According to DFT (PBEsol), Co on Si's site in 3C-SiC [F-43m] (neutral, 1 unpaired electron) (remark: rough, as its spin state depends on the k-points; rough, as an atom is too loosely held to be harmonic) has a stretching force constant between Co and C (the 4 nearest C) of 8.1 eV/Å².